Simulation summary

Task: estimate the HSE06 result for Mo(Zn) in cubic ordered Mg0.25Zn0.75Se (P-43m) (ordered alloy, elemental reference states for all atomic chemical potentials) (remark: a hybrid suits this metal reservoir poorly; not checked against measurements).
Answer: midgap formation energy 2.91 eV, most stable charge state with the Fermi level at midgap 1 e, E_form at the VBM (q = +2) 0.76 eV, E_form at the VBM (q = +1) 1.59 eV, E_form at the VBM (q = 0) 3.19 eV and E_form at the VBM (q = -1) 5.72 eV

Q: What does rev-vdW-DF2 give for atomic N adsorbed on Ru(0001) precovered with 5.9 CH3 per nm² (1.02 nm² cell)?
A: The Bader charge on the adsorbate (net) is -0.89 e, the change in work function due to adsorption is 0.34 eV and the highest unscaled harmonic adsorbate frequency ω_max is 554 1/cm.

Q: What does optB86b-vdW on r2SCAN geometries give for Zr solute in cubic ruthenium aluminide (Pm-3m) (Δμ_i ≤ 0 and vacancy E_f ≥ 0 as the only bounds on the rich limits, no limits from other compounds) (remark: the same calculation in r2SCAN missed its lab check; this route is in doubt)?
A: The Ru-rich equilibrium activation enthalpy of diffusion via V_Ru, with its most stable site as the zero of energy is 5.52 eV, the equilibrium activation energy Q for diffusion via Al vacancies in the Ru-rich limit, measured from its lowest-energy site is 5.40 eV, the equilibrium activation energy Q for diffusion via Ru vacancies in the Al-rich limit, measured from its lowest-energy site is 2.52 eV and the Al-rich equilibrium activation enthalpy of diffusion via V_Al, with its most stable site as the zero of energy is 7.43 eV.

Q: What does HSE06 give for the C(O)–Ti(Hf) complex in ferroelectric orthorhombic hafnia (charge -1, spin 1/2, on the O site with 3 Hf at a mean 2.10 Å, about C1 symmetry, nucleus: O with 2 Hf at 2.02 to 2.12 Å and 1 Ti at 2.10 Å, 2.66 Å from the atom with the most spin) (remark: this charge is never the stable one; the electron may be partly the host's own)?
A: The atomic p spin population ρ_p (PAW sphere) is 0.027 electrons.

Task: estimate the LDA result for an α-In2Se3-type monolayer of In2S2Se (S-In-Se-In-S from the bottom) (uniform polarization reversal at fixed lattice) (remark: not checked against measurements).
Answer: energy barrier for polarization switching 16.94 meV per 5-atom cell

Task: estimate the HSE06 on r2SCAN geometries result for an O atom (bonded to 1 Ga and 3 Zn; 2.41 Å from the defect) at an O vacancy (charge 0; the missing O was bonded to 2 In and 2 Zn; nearest metals In at 1.5 Å, Zn at 1.8 Å, Zn at 2.2 Å, Ga at 3.0 Å and In at 3.1 Å) in non-crystalline In–Ga–Zn oxide with [In]:[Ga]:[Zn] = 1:1:4 (remark: such values missed their lab check; a learned potential made the glass).
Answer: ¹⁷O C_Q 3.77 MHz

Q: What does PBE0-D3(BJ)/SMD//B3LYP-D4 give for the aqueous oxidation of the Si-B bond of SiH2(OH)-BH3⁻ (a cluster model of boron-doped silicon) by H2O2 with HF (3 further explicit waters, etchant at 1 mol/L, its parts already together, one-step oxidation) (remark: this method missed its lab check)?
A: The G_rel of the reactant complex (RC) at 25 °C, with the infinitely separated reactants set to zero is 8.0 kJ/mol, the relative Gibbs energy of the TS referenced to separated reactants (Si-O forms, B-O forms, Si-B breaks, O-O breaks, H transfers, 25 °C) is 109.0 kJ/mol and the product-complex free energy at 25 °C, referenced to the free reactants is -461.7 kJ/mol.

Q: What does r2SCAN give for an O atom (bonded to 2 In and 2 Zn; 3.49 Å from the defect) at an O vacancy (charge +2; the missing O was bonded to 2 In and 2 Zn; nearest metals Zn at 2.1 Å, In at 2.4 Å, Zn at 2.5 Å, In at 2.7 Å and In at 3.2 Å) in amorphous indium zinc oxide with an atomic In:Zn ratio of 2:1 (remark: not checked against measurements; a learned potential made the glass; without the cell's charged background, about 0.2 eV higher per unit of positive charge; with the core hole its sign may differ)?
A: The ΔE_B(O 1s, initial state) with respect to the pristine-film O average is 0.54 eV and the initial-state O 1s core-level shift (CLS) from the same atom's binding energy in the pristine structure is 0.25 eV.

Task: estimate the HSE06 ΔSCF on r2SCAN geometries result for a Zn atom (neighbours O at 1.92, 1.94, 1.96 and 2.10 Å; nearest metal Zn at 3.05 Å; 1.87 Å from the defect) at an O vacancy (charge +2; the missing O was bonded to 1 In, 1 Ga and 2 Zn; nearest metals Zn at 1.9 Å, Zn at 2.2 Å, Ga at 2.4 Å, In at 2.6 Å and Zn at 3.1 Å) in non-crystalline In–Ga–Zn oxide with [In]:[Ga]:[Zn] = 5:1:6 (remark: not checked against measurements; a learned potential made the glass; without the cell's charged background, about 0.2 eV higher per unit of positive charge).
Answer: E_B(Zn 2p) − ⟨E_B(Zn 2p, defect-free film)⟩ 0.38 eV

Task: estimate the LAK with a full core hole on r2SCAN geometries result for an O atom (neighbours Ga at 1.98 Å (which has 6 O), In at 2.11 Å (5 O), In at 2.12 Å (5 O)) in amorphous indium gallium oxide with an atomic In:Ga ratio of 1:5 (no defects, quench #7, broadening = 1 eV, energy calibrated to expt. ZnO peak) (remark: not checked against measurements; a learned potential made the glass).
Answer: peak absorption cross section at the oxygen K edge (1st peak out of 4) 0.73 Mb, maximum cross-section σ_max of O K-edge absorption peak 2 of 4 0.87 Mb, O K-edge XAS peak height (absolute cross section, 3rd of 4 peaks) 0.67 Mb and cross section at the 4th of 4 maxima in the O K-edge XANES 0.34 Mb

Task: estimate the HSE06 result for Al(As) in aluminum arsenide (spin-polarized, total moment 2 μB at charge state +2 and 3 μB at charge state +1) (remark: one charge is never the lowest (negative U)).
Answer: generalized coordinate change ΔQ, charge states +2/+1 3.50 amu^½ Å and max. atomic displacement, +2/+1 0.53 Å

Task: estimate the PBEsol on rescaled r2SCAN geometries result for an added hydrogen atom in amorphous W36Si14N50 (avg. over cells, w/o ZPE) (remark: not checked against measurements; a site's energy may be too low, if the glass itself settled; a learned potential made the glass).
Answer: absorption energy per atom at the most stable site relative to H2 gas -0.66 eV